Computed values

- Ba2Zn2AsSbF2 (P4mm): r²SCAN (remark: without LO-TO splitting) maximum zone-center phonon frequency (no LO-TO splitting) 261 cm^-1
- K2NaI2Br (Immm): r²SCAN electron band mass 0.34 mₑ